First-principles data

- TaNi6Zn intermetallic (P4/mmm), neutral V_Ta, simulation box of 32 atoms: DFT-PBEsol density of states within about 0.4 eV of the Fermi level 1.049 states/eV per atom, spin polarisation near the Fermi level -30.33 %, net spin moment of the cell 5.5 μB, largest spin moment on one atom 0.360 μB
- Ti5Ta3C4 (titanium tantalum carbide) (Cm), N_C (next to 2 Ta and 4 Ti), substituted fraction x = 1/8: DFT-r2SCAN density of states within about 0.4 eV of the Fermi level 0.611 states/eV per atom
- TaNbWAl9 intermetallic (Fmm2): HSEsol density of states within about 0.4 eV of the Fermi level 0.248 states/eV per atom
- Nb4Cr2RuPd intermetallic (Pm): DFT-PBEsol density of states within about 0.4 eV of the Fermi level 0.979 states/eV per atom, spin polarisation near the Fermi level 4.70 %, largest spin moment on one atom 1.176 μB, energy of mixing from Cr6RuPd and Nb6RuPd in the Pm-3 structure 48.47 meV/atom
- ScHf3Al8 intermetallic (Cm), Tl_Al (site 2 of 4), substituted fraction x = 1/24: TASK density of states within about 0.4 eV of the Fermi level 0.302 states/eV per atom
- Rh2Sb (rhodium antimonide) (Pnma), (100) face, 8.5 Å thin film: DFT-r2SCAN density of states within about 0.4 eV of the Fermi level 0.815 states/eV per atom
- Pt5Se8Te2 (P-3m1): r²SCAN+rVV10 density of states within about 0.4 eV of the Fermi level 0.282 states/eV per atom
- TaW3S5Se3 (P1): rev-vdW-DF2 density of states within about 0.4 eV of the Fermi level 0.265 states/eV per atom
- U2Ir2Ga intermetallic (P4/mbm): DFT-PBEsol density of states within about 0.4 eV of the Fermi level 2.246 states/eV per atom, spin polarisation near the Fermi level 16.86 %, largest spin moment on one atom 0.312 μB
- TaMoCN (P3m1), B substituting for C (site 2 of 2), 12.5% B: DFT-PBEsol density of states within about 0.4 eV of the Fermi level 0.346 states/eV per atom
- Ti3ZnAl (C2/c): DFT (LDA) density of states within about 0.4 eV of the Fermi level 0.988 states/eV per atom
- Ca5Ge3 (calcium germanide) (I4/mcm): DFT (LDA) (remark: doubtful: the average over energy may be far from the value at the Fermi level itself, and can even change the other way) density of states within about 0.4 eV of the Fermi level 0.522 states/eV per atom
- B2 VRu (Pm-3m), Lu_V, Lu doping level: 6.25%: DFT-r2SCAN density of states within about 0.4 eV of the Fermi level 1.370 states/eV per atom
- PdNi2Si3 (palladium nickel silicide) (P4mm), Sn_Si (site 1 of 6), substituted fraction x = 1/24: DFT-PBEsol density of states within about 0.4 eV of the Fermi level 0.308 states/eV per atom
- La3Al4Si6 (lanthanum aluminum silicide) (P-3m1), neutral V_La (12-fold site), simulation box of 52 atoms: r²SCAN+SOC density of states within about 0.4 eV of the Fermi level 0.303 states/eV per atom
- HfMn3Pt12 intermetallic (P4/mmm), neutral V_Pt (site 3 of 5), simulation box of 32 atoms: DFT-PBEsol density of states within about 0.4 eV of the Fermi level 0.744 states/eV per atom, spin polarisation near the Fermi level 30.93 %, net spin moment of the cell 24.72 μB, largest spin moment on one atom 3.854 μB